hydroxylated w-ZnO(10-10), 3.0 OH_t + 3.0 OH_b + 3.0 H2O per nm², C atom (in C2H6In; bonded to 3 H and In; one of 2 alike) of the adsorbed product of the step O-H* + InMe3 → O-InMe2* + CH4, areal coverage of 0.75 per square nanometer
functional: PBEsol ΔSCF on r²SCAN+rVV10 geometries
remark: its lab check passed, but had no case like this; the product may have lower forms
C 1s binding energy (referenced to the vacuum level of the adsorbate-free surface, calibrated to one measured line): 288.67 eV

the reaction Al(CH3)2ClI* → Al(CH3)2I* + Cl* on Al-terminated D023-ZrAl3(110)
functional: r²SCAN+rVV10//rev-vdW-DF2
remark: this method puts whole depositions too far uphill
energy change of the surface reaction, each species adsorbed on its own: -0.39 eV

MgZnO2 in space group Pmc2₁ with 3.12% Ge substitution on the Zn sublattice, 6.6×10²⁰ cm⁻³, ordered alloy, periodic neutral dopants, undoped r2SCAN lattice, site symmetry m, no SOC
functional: LAK on r²SCAN geometries
remark: not checked against measurements; another form is close in energy, and other methods may prefer it; one dopant per cell can't show mixed charge states
ratio of free-carrier concentration in the host bands to dopant concentration: 0.00

GaAlAs2 (space group P-4m2) with 12.5% of the Al atoms replaced by Si (1.4×10²¹ cm⁻³), ordered-alloy model without spin-orbit coupling, periodic arrangement of neutral dopant atoms, undoped bulk r2SCAN cell dimensions
functional: HSE06 on r²SCAN geometries
remark: not checked against measurements
height of the zone-center valley above the bottom of the conduction band in the pure host: 0.049 eV
dopant-induced change in the offset of the zone-center conduction valley from the band edge: -0.078 eV
separation above the conduction band edge of the valley at 0.94 of the way from Γ to M, undoped host: 0.254 eV
change upon doping in the energy offset from the CBM of the conduction valley at fractional position 0.94 on the path from Γ to M: -0.014 eV

bilayer of MoSiGeN4 (N-Ge-N-Mo-N-Si-N from the bottom) on WSi2N4 in AbBcBbA BaAcAaB stacking, anion positions in capital letters, lowest plane first, strained to remove the lattice mismatch
functional: HSE06-D3(BJ) on r²SCAN+rVV10 geometries
remark: not checked against measurements
potential step (top vacuum minus bottom vacuum): 653.9 mV

interstitial oxygen near the interface between amorphous Al2O3 and the underlying amorphous InGaZnO4, a-InGaZnO4, 1.5 Å from interface 2, neighbours 1 Al + 1 O at q = 0, 1 Al + 2 In at q = -2
functional: DFT-HSE06
remark: one site in one model
integrated spin density in charge state 0: 0.00 μB
minimum bond length at the O atom (O–O bond), charge state 0: 1.476 angstrom
IAO charge of the O atom, charge state 0: -0.50 e

alpha-quartz SiO2 (P3221, No. 154), carbon–copper complex (C(O)–Cu(i)), spin state with total moment 1 μB for defect charge +2 and 2 μB for defect charge +1
functional: DFT-HSE06
remark: may be a broken-symmetry spin state; the spin is unsure; such energies were too low in their lab check
vertical photoluminescence energy for electron capture at charge +2: 5.71 eV
vertical photoionization energy for hole emission from charge state +2: 2.11 eV

melt-quenched amorphous InGaZnO4 (quench rate 270 K/ps), O atom (neighbours Ga at 1.78 Å (which has 4 O), Zn at 1.89 Å (4 O), Zn at 1.96 Å (6 O); 3.32 Å from the defect) at an O vacancy (charge +2; the missing O was bonded to 1 Ga and 2 Zn; nearest metals Ga at 2.0 Å, Ga at 3.0 Å, Zn at 3.0 Å, Zn at 3.0 Å and Ga at 3.1 Å), 1 eV smearing, energy calibration from the experimental ZnO peak position
functional: r²SCAN with a full core hole
remark: not checked against measurements; a learned potential made the glass; includes a lasting rearrangement of the glass
O K-edge XAS peak cross-section (1st of 3 peaks): 0.80 Mb
X-ray absorption cross-section σ at the 2nd of 3 O K-edge peaks: 1.11 Mb
maximum cross-section of the 3rd of 3 peaks in the O K-edge absorption spectrum: 0.37 Mb

lone Zn ad-atom directly on TiC(100), with no layer in between
functional: r²SCAN+rVV10
shortest distance to an C atom at the transition state of the lowest-barrier hop: 2.97 angstrom
z_TS − z_top(clean) for the lowest-barrier hop: 2.53 angstrom
atoms-in-molecules (AIM) charge at the saddle point of the minimum-barrier hop: 0.01 e
abs(m_s) of the adatom from Hirshfeld partitioning, saddle point of the lowest-barrier hop: 0.00 μB

amorphous In-Ga-O with In:Ga = 1:5, O atom (bonded to 1 In and 2 Ga at 1.87 to 2.16 Å) (the lower in coupling of 2 such), undefected host, quenched structure no. 7
functional: HSE06 on r²SCAN geometries
remark: such values missed their lab check; a learned potential made the glass
¹⁷O quadrupolar coupling constant C_Q: -5.53 MHz

diamond (C), tin–vacancy pair (Sn(C)–Va(C)), spin state with total moment 2 μB for defect charge 0 and 1 μB for defect charge -1
functional: HISS
remark: such values missed their lab check
relaxation energy in charge state 0, from the equilibrium geometry of charge state -1: 0.04 eV
HR factor, q = 0, starting at the q = -1 geometry: 0.42
accepting-mode phonon energy ħΩ for charge state 0, along the 0/-1 configuration coordinate: 105 meV
relaxation energy in charge state -1, from the equilibrium geometry of charge state 0: 0.04 eV
HR factor, q = -1, starting at the q = 0 geometry: 0.42
accepting-mode phonon energy ħΩ for charge state -1, along the 0/-1 configuration coordinate: 106 meV

Ru (P63/mmc, No. 194), chlorine-fluorine complex with each atom occupying its own ruthenium vacancy in an off-centre position, periodic simulation cell of 96 sites
functional: DFT-r2SCAN
remark: this method missed its lab check on indium's pairs in Cu and Ag; may include binding to the vacancies beside the guests; the two sharing one site, which wasn't tried, may be lower
binding energy (most stable structure identified, positive for attraction and negative for repulsion): 1.488 eV

a-Al2O3 (7.2 OH/nm²), C atom (bonded to 2 H, N and C; one of 6 alike) of intact adsorbed Ta(NtBu)(NEt2)3, areal coverage of 0.45 per square nanometer
functional: r²SCAN+rVV10
remark: one small patch, and a learned potential made the glass; the surface is metastable, as it has a lower form; at best metastable, as a reacted form is lower
d_min(C–H): 1.09 angstrom
longest C-H bond distance: 1.10 angstrom
r(C-N): 1.46 angstrom
r(C-C): 1.53 angstrom
vertical offset Δz from the highest non-H atom of the pre-adsorption surface: 1.5 angstrom

an adlayer of atomic P on Al-terminated NiAl(100), 1.0 nm² cell
functional: rev-vdW-DF2
remark: lies above a mixture of thinner and denser layers in rev-vdW-DF2
φ (coverage 7.0 nm⁻²): 5.18 eV
mean atoms-in-molecules (Bader) net charge per adsorbate at 7.0 per square nanometre: -1.37 e
φ (coverage 8.0 nm⁻²): 5.29 eV
mean atoms-in-molecules (Bader) net charge per adsorbate at 8.0 per square nanometre: -1.08 e

gas-phase dissociation SiPhF3 → SiPhF2 + F
functional: CCSD(T)//ωB97X-D3(BJ)
remark: not checked against measurements
D_0: 7.06 eV

solid Cr(C10H10)(CO)3 (C10H10 has SMILES CC1=Cc2ccccc2C1), molecular crystal, space group P212121, 4 formula units per primitive cell
functional: PBE0-D4//rev-vdW-DF2
remark: the same calculation in rev-vdW-DF2 missed its lab check on differences between like compounds
ΔE_sub (static, no vibrations): 111.0 kJ/mol
enthalpy of sublimation at 298 K: 105.4 kJ/mol
D4 dispersion contribution to the static sublimation energy: 104.4 kJ/mol